formula, space group, system, method, remark, result
mullite-type Al4Bi2O9, -, oxygen-site silicon, "r2SCAN, against HSE06's band edges", -, donor ionisation energy (EC − ED) 1.32 eV
GaInCu2Te2Se2, No. 5, calcium interstitial defect, "r2SCAN+rVV10, against HSE06's band edges", -, donor ionisation energy (EC − ED) 0.28 eV; ionisation energy of the defect's deepest level with respect to the closer band edge 0.28 eV
Y2Mo3O12, Pba2, Pt on Y's site, "r2SCAN, against HSE06's band edges", -, donor ionisation energy (EC − ED) 3.00 eV; acceptor energy level EA measured from the top of the valence band 2.07 eV; ionisation energy of the defect's deepest level with respect to the closer band edge 2.07 eV
InS, Pnnm, Co on In's site, "r2SCAN, against HSE06's band edges", -, donor ionisation energy (EC − ED) 1.78 eV; acceptor energy level EA measured from the top of the valence band 0.76 eV; ionisation energy of the defect's deepest level with respect to the closer band edge 0.76 eV; defect-related photoluminescence (PL) peak energy 1.12 eV; classical carrier capture barrier ΔEb 0.99 eV
Ga5Y3O12, No. 230, lithium interstitial defect, "r2SCAN, against HSE06's band edges", -, donor ionisation energy (EC − ED) 0.42 eV; ionisation energy of the defect's deepest level with respect to the closer band edge 0.42 eV
ordered In1.5Ga0.5O3, No. 206, germanium interstitial defect, a hydrogen-like model (on r2SCAN's band mass), a hydrogen-like estimate, donor ionisation energy (EC − ED) 0.02 eV
GeSiS4, I-4, Sn on S's site, "r2SCAN, against HSE06's band edges", -, donor ionisation energy (EC − ED) 2.09 eV; acceptor energy level EA measured from the top of the valence band 2.85 eV; ionisation energy of the defect's deepest level with respect to the closer band edge 1.49 eV
calciotantite (Ta4CaO11), -, tantalum-site technetium, "r2SCAN, against HSE06's band edges", -, donor ionisation energy (EC − ED) 2.74 eV; acceptor energy level EA measured from the top of the valence band 2.65 eV; ionisation energy of the defect's deepest level with respect to the closer band edge 2.46 eV
β-FeP4, -, beryllium interstitial defect, "r2SCAN, against HSE06's band edges", -, donor ionisation energy (EC − ED) 0.58 eV; ionisation energy of the defect's deepest level with respect to the closer band edge 0.58 eV
moganite (SiO2), C2/c, interstitial Be, "r2SCAN, against HSE06's band edges", -, donor ionisation energy (EC − ED) 2.61 eV; ionisation energy of the defect's deepest level with respect to the closer band edge 2.61 eV
chalcopyrite MgGeAs2, -, germanium-site bismuth, "r2SCAN, against HSE06's band edges", -, donor ionisation energy (EC − ED) 0.74 eV; acceptor energy level EA measured from the top of the valence band 1.26 eV; ionisation energy of the defect's deepest level with respect to the closer band edge 0.74 eV
WBi14O24, No. 1, bismuth-site silicon, "r2SCAN, against HSE06's band edges", -, donor ionisation energy (EC − ED) 0.81 eV; ionisation energy of the defect's deepest level with respect to the closer band edge 0.81 eV
c-In2O3, -, beryllium interstitial defect, a hydrogen-like model (on r2SCAN's band mass), a hydrogen-like estimate, donor ionisation energy (EC − ED) 0.03 eV; ionisation energy of the defect's deepest level with respect to the closer band edge 0.10 eV
BeZn3O4, No. 121, zinc-site copper, "r2SCAN, against HSE06's band edges", -, donor ionisation energy (EC − ED) 2.75 eV; acceptor energy level EA measured from the top of the valence band 2.88 eV; ionisation energy of the defect's deepest level with respect to the closer band edge 0.64 eV
PdSiSe3, No. 12, gold interstitial defect, a hydrogen-like model (on r2SCAN+rVV10's band mass), a hydrogen-like estimate, donor ionisation energy (EC − ED) 0.08 eV; ionisation energy of the defect's deepest level with respect to the closer band edge 0.08 eV
V2Bi4O11, No. 14, bismuth-site palladium, "r2SCAN, against HSE06's band edges", -, donor ionisation energy (EC − ED) 2.37 eV; acceptor energy level EA measured from the top of the valence band 1.35 eV; ionisation energy of the defect's deepest level with respect to the closer band edge 1.35 eV
SrAl2O4, P21, interstitial Na, a hydrogen-like model (on r2SCAN's band mass), a hydrogen-like estimate, donor ionisation energy (EC − ED) 0.08 eV; ionisation energy of the defect's deepest level with respect to the closer band edge 0.08 eV
polar orthorhombic HfO2, No. 29, potassium interstitial defect, "r2SCAN, against HSE06's band edges", -, donor ionisation energy (EC − ED) 1.48 eV; ionisation energy of the defect's deepest level with respect to the closer band edge 1.48 eV
ordered Sr0.25Ca0.75O, No. 221, beryllium interstitial defect, a hydrogen-like model (on r2SCAN's band mass), a hydrogen-like estimate, donor ionisation energy (EC − ED) 0.03 eV; ionisation energy of the defect's deepest level with respect to the closer band edge 0.11 eV
ordered MgSe0.5S0.5, No. 115, hydrogen interstitial defect, "r2SCAN, against HSE06's band edges", -, donor ionisation energy (EC − ED) 1.76 eV; ionisation energy of the defect's deepest level with respect to the closer band edge 1.76 eV; acceptor energy level EA measured from the top of the valence band 2.07 eV; defect formation energy of interstitial hydrogen in the +1 charge state for EF at the top of the valence band -0.09 eV
Ag3Cu3P2S8, P1, interstitial Ni, "r2SCAN, against HSE06's band edges", -, donor ionisation energy (EC − ED) 1.60 eV; acceptor energy level EA measured from the top of the valence band 2.16 eV; ionisation energy of the defect's deepest level with respect to the closer band edge 0.73 eV
ordered CdTe0.875Se0.125, No. 216, zinc interstitial defect, "r2SCAN+rVV10, against HSE06's band edges", -, donor ionisation energy (EC − ED) 0.25 eV; ionisation energy of the defect's deepest level with respect to the closer band edge 0.25 eV
Ba3Sc4O9, R-3m, interstitial Zn, "r2SCAN, against HSE06's band edges", -, donor ionisation energy (EC − ED) 1.49 eV; ionisation energy of the defect's deepest level with respect to the closer band edge 1.61 eV
ordered Ga0.125Al0.875N, No. 8, aluminum-site palladium, "r2SCAN, against HSE06's band edges", -, donor ionisation energy (EC − ED) 3.83 eV; acceptor energy level EA measured from the top of the valence band 2.73 eV; ionisation energy of the defect's deepest level with respect to the closer band edge 2.50 eV; defect-related photoluminescence (PL) peak energy 2.23 eV; classical carrier capture barrier ΔEb 2.45 eV
Te2SeO7, Pmn21, Co on Te's site, "r2SCAN+rVV10, against HSE06's band edges", -, donor ionisation energy (EC − ED) 4.02 eV; acceptor energy level EA measured from the top of the valence band 0.92 eV; ionisation energy of the defect's deepest level with respect to the closer band edge 1.97 eV; defect-related photoluminescence (PL) peak energy 1.56 eV; classical carrier capture barrier ΔEb 0.75 eV
HgIn4As4Se, R3m, interstitial Be, a hydrogen-like model (on r2SCAN+rVV10's band mass), a hydrogen-like estimate, donor ionisation energy (EC − ED) 0.00 eV; ionisation energy of the defect's deepest level with respect to the closer band edge 0.01 eV
tetradymite-type Bi2Te2Se, -, nickel interstitial defect, "r2SCAN+rVV10, against HSE06's band edges", -, donor ionisation energy (EC − ED) 0.28 eV; ionisation energy of the defect's deepest level with respect to the closer band edge 0.28 eV
BiErBa2O6, No. 12, bismuth-site vanadium, "r2SCAN, against HSE06's band edges", 4f levels left out, donor ionisation energy (EC − ED) 2.47 eV
GeSe2, No. 43, hydrogen interstitial defect, "r2SCAN, against HSE06's band edges", relaxed again to a volume 10% larger than its try's, donor ionisation energy (EC − ED) 1.04 eV; ionisation energy of the defect's deepest level with respect to the closer band edge 1.04 eV; defect formation energy of interstitial hydrogen in the +1 charge state for EF at the top of the valence band 0.06 eV
Ga2BaSb2, No. 62, iron interstitial defect, "r2SCAN+rVV10, against HSE06's band edges", -, donor ionisation energy (EC − ED) 0.06 eV; ionisation energy of the defect's deepest level with respect to the closer band edge 0.06 eV
4H-SiC, No. 186, silicon-site chlorine, "r2SCAN, against HSE06's band edges", -, donor ionisation energy (EC − ED) 2.06 eV; acceptor energy level EA measured from the top of the valence band 2.12 eV; ionisation energy of the defect's deepest level with respect to the closer band edge 1.08 eV
AlN, -, aluminum-site vanadium, "r2SCAN, against HSE06's band edges", -, donor ionisation energy (EC − ED) 2.97 eV; acceptor energy level EA measured from the top of the valence band 4.82 eV; ionisation energy of the defect's deepest level with respect to the closer band edge 2.63 eV